formula & case & functional & remark & dopant-induced mean bond-vector change of cation layer 1 (layers counted from the face near the dopants) [Å] & dopant-induced mean bond-vector change of cation layer 2 (layers counted from the face near the dopants) [Å] & dopant-induced mean bond-vector change of cation layer 3 (layers counted from the face near the dopants) [Å] & dopant-induced mean bond-vector change of cation layer 4 (layers counted from the face near the dopants) [Å] & dopant-induced mean bond-vector change of cation layer 5 (layers counted from the face near the dopants) [Å] & dopant-induced mean bond-vector change of cation layer 6 (layers counted from the face near the dopants) [Å] \\
\hline
a free-standing (110) film of 6 cation layers cut from rutile (P42/mnm) GeO2 & 2×1 cell, bare, doped with 2 Al for Ge and 1 O vacancy per 36 Å² cell, dopants in the outermost cation layer & r2SCAN+rVV10 & not checked against measurements & 0.35 & 0.06 & 0.02 & 0.01 & 0.00 & 0.00 \\
freestanding Hf₀.₅Zr₀.₅O₂ membrane with (111) faces and 6 cation layers, derived from the monoclinic P21/c polymorph & Hf and Zr in alternate planes, bare, doped with 1 La for Hf and 1 interstitial H per 49 Å² cell, dopants in the outermost cation layer & r2SCAN+rVV10 & not checked against measurements & 0.30 & 0.12 & 0.06 & 0.02 & 0.01 & 0.00 \\